Crystal	Method	Interlayer binding energy [meV/Å^2]	Interlayer distance [angstrom]	Dipole-induced potential step at the interface [eV]
monolayer LaOBr stacked on monolayer PtSe₂	r2SCAN+rVV10	11.5	3.52	-0.104
monolayer HfSe₃ stacked on monolayer WSi₂N₄	r2SCAN+rVV10	18.5	3.41	0.0406